| Compound | Case | Theory | Remark | Result |
|---|---|---|---|---|
| isolated neutral He–Li atom pair | lowest-energy electronic solution found, classical scattering integral over the repulsive part of the pair potential, energy as E$_{CM}$ | scalar-relativistic r2SCAN | not checked against measurements | momentum-transfer cross section (at 100 eV) 0.463 Å²; momentum-transfer cross section (at 300 eV) 0.137 Å²; momentum-transfer cross section (at 1000 eV) 0.0290 Å² |
| gaseous Ti(NH2)(NMe2) | name: amido(dimethylamido)titanium | r2SCAN-D4//ωB97X-D3(BJ) | not checked against measurements | anion vertical detachment energy 0.26 eV |